Q: What does HSE06 on r2SCAN geometries give for a Zn atom (bonded to 4 O; 3.77 Å from the defect) at interstitial H (charge -1; as H on metal; nearest metals Ga at 1.6 Å, In at 2.1 Å, Zn at 2.6 Å, Zn at 3.2 Å and Zn at 3.3 Å) in a-InGaZnO4 (cooling rate 3 K/ps) (remark: such values missed their lab check; a learned potential made the glass; usually not the lowest form at this charge; includes a lasting rearrangement of the glass)?
A: The C_Q(⁶⁷Zn) is 31.5 MHz.

Task: estimate the LAK on r2SCAN geometries result for a Zn atom (bonded to 5 O at 1.96 to 2.31 Å) in amorphous oxide with a metal composition of In:Ga:Zn = 2:1:1 (melt-quench model no. 7, without defects) (remark: such values missed their lab check; a learned potential made the glass).
Answer: C_Q(⁶⁷Zn) -22.0 MHz

Task: estimate the HSE06 on r2SCAN geometries result for a Zn atom (bonded to 4 O; to 5 O without the defect; 1.99 Å from the defect) at an O vacancy (charge +2; the missing O was bonded to 1 In and 3 Zn; nearest metals Zn at 2.0 Å, Zn at 2.3 Å, In at 2.4 Å, Zn at 2.6 Å and Zn at 3.3 Å) in amorphous oxide with a metal composition of In:Ga:Zn = 1:1:4 (remark: such values missed their lab check; a learned potential made the glass).
Answer: C_Q(⁶⁷Zn) 14.5 MHz

Task: estimate the HSE06 on r2SCAN geometries result for a Zn atom (bonded to 4 O; 2.74 Å from the defect) at interstitial H (charge -1; as H on metal; nearest metals Zn at 1.6 Å, Zn at 1.7 Å, In at 2.7 Å, Zn at 2.7 Å and In at 2.8 Å) in amorphous InZnO_x (In/Zn = 1/3) (remark: such values missed their lab check; a learned potential made the glass; usually not the lowest form at this charge; the sign means little, as η is near 1).
Answer: C_Q(⁶⁷Zn) 27.3 MHz

Q: What does HSE06 on r2SCAN geometries give for a Zn atom (bonded to 4 O at 1.91 to 2.07 Å) (the higher in coupling of 2 such) in amorphous InZnO_x (In/Zn = 1/1) (melt-quench model no. 4, without defects) (remark: such values missed their lab check; a learned potential made the glass)?
A: The C_Q(⁶⁷Zn) is 21.2 MHz.